First-principles data

Gd-Ga-Al compound GdGaAl in P-6m2 / DFT-r2SCAN / heat of formation -0.63 eV/atom
Si: the Si(001) surface with 1 P and 1 H added, and 3 Si removed, structure ff92e6 / our DFT code (PBEsol) / E − E_initial -2.55 eV
BaAuSb in P63/mmc, (0001) surface / DFT-PBE / E_surf 0.64 J/m2
Pb in Fm-3m, (100) surface / DFT-r2SCAN / E_surf 0.31 J/m2 [experiment: Pb (Fm-3m): mean surface energy = 0.56 J/m² (generally measured just below melting point)]
ZrGa2 in Imma / DFT-r2SCAN / heat of formation -0.64 eV/atom
NiTi2S4 in C2/m / r2SCAN+rVV10 / highest magnetic moment on any atom 0.79 μ_B / saturation magnetization 0.02 T
as-grown cubic GaN with 10^18 cm⁻³ Mg doping (growth conditions: 900 °C, anion share 1) / our DFT code (r2SCAN) / Fermi level position at 300 K 0.136 eV
selenium-doped CuI with a dopant concentration of 10^15 cm⁻³, grown at 250 °C and anion share 1 / VASP (PBEsol with hybrid band edges) / log10 of the free hole concentration p in cm⁻³ 19.19 / log10 of the compensating charge density in cm⁻³ 16.81 / supersaturation (μ − μ_sat) -0.0522 eV
Cu3TaTe2Se2 in Cmm2 / HSE06 with spin-orbit coupling / difference between the direct and fundamental band gaps (HSE06+SOC) 0.63 eV / SOC-induced band gap narrowing (HSE06) 0.09 eV
Au-In-Pb compound Au3InPb in P-3m1 / r2SCAN+rVV10 / computed band gap 0.00 eV
bismuth rhodium oxide (BiRhO3) in R-3 / DFT-r2SCAN / heat of formation -1.02 eV/atom
BaOsO5 in R32 / r2SCAN+rVV10 / heat of formation -1.77 eV/atom
Lu2ScB3O9 in C2/c / DFT-r2SCAN / density 6.25 g/cm³ / cohesive energy (E_coh) 7.09 eV/atom
C15 CuBe2 / DFT-PBE / volume per atom 9.0 Å³/atom
cesium copper iodide (Cs2CuI3) in Cmcm / r2SCAN+rVV10 / density 4.78 g/cm³ / energy relative to the most stable decomposition products 28 meV atom⁻¹ / cohesive energy (E_coh) 2.92 eV/atom
phosphorus-doped MoS2 with a dopant concentration of 10^17 cm⁻³, grown at 700 °C and anion share 0 / VASP (PBEsol with hybrid band edges) / log10 of the free hole concentration p in cm⁻³ 15.84 / supersaturation (μ − μ_sat) 0.604 eV
FCC gold / PBE surface energies in the Wulff construction / area fraction of the dominant facets 60.6 %
NbSiSb in P4/nmm / r2SCAN+rVV10 / magnetic moment 0.00 μB per atom
Sr-Ca-Ni compound SrCa2Ni9 in R-3m / DFT-r2SCAN / computed band gap 0.00 eV
Cd knocked out of GaP at −2% strain / DFT-PBEsol / Frenkel defect energy 4.33 eV / relaxation volume Ω_rel of the pair -8.76 Å3
ThNbRh in P4/nmm / r2SCAN+rVV10 / heat of formation -0.46 eV/atom
LiAl(CO3)2 in R-3 / DFT-HSE06 / heat of formation -2.01 eV/atom
silver magnesium fluoride (Ag2MgF4) in I4/mmm, gap: HSE06, wavelength: 589, thickness: 500 / an independent-particle absorption spectrum with spin-orbit coupling (PBE, with HSE06's shift) / computed optical absorption edge minus bandgap (with SOC) 0.78 eV / spread of the absorption onset energy E_onset between polarisations (with SOC) 0.08 eV / absorption coefficient α at λ = 589 nm (SOC included) 0.00 per μm / solar cell efficiency limit η_max at 500 nm absorber thickness including spin-orbit interaction 0.3 % / refractive index at 589 nm including spin-orbit coupling 1.69 / optical birefringence at λ = 589 nm with spin-orbit interaction 0.030
potassium iridium gallium silicide (KIr2GaSi) in I4mm / DFT-PBE / heat of formation -0.35 eV/atom